Computed values

| Crystal | Symmetry | Method | E_f [eV atom⁻¹] |
|---|---|---|---|
| lanthanum lutetium nitride La3LuN4 | No. 221 | PET-OMat-S+D3(BJ) (machine-learned potential) | -1.52 |